Si-terminated C49-TiSi2(021) surface with one Si atom 5.4 Å below it replaced by Zn, cell axes ordered a < c < b; rev-vdW-DF2 (remark: the real surface would probably be partly covered by its own adatoms); height of Zn above the clean surface's top atoms -5.50 Å; displacement of Zn from the lattice site 0.18 Å; distance from Zn to the nearest Si 2.41 Å; distance from Zn to the nearest Ti 2.61 Å; Bader charge of Zn -0.42 e; largest displacement of a host atom 0.15 Å